Computed values

| Formula | Symmetry | System | Theory | Remark | Result |
|---|---|---|---|---|---|
| rock-salt barium sulfide | Fm-3m, no. 225 | (001) biaxial strain, ε = -2% | PBEsol | - | Poisson's ratio (Hill average) 0.280; longitudinal speed of sound in a polycrystal 4.463 km/s; transverse speed of sound in a polycrystal 2.469 km/s; elastic Debye temperature 261.2 K |
| zinc-blende aluminum arsenide | F-43m, no. 216 | -1% axial strain in the [001] direction | PBE+D3 | doubtful | hole mass (harmonic mean over directions) 0.237 m_e; energy relative to the unstrained cell 0.501 meV/atom; uniaxial stress, positive in tension -0.688 GPa |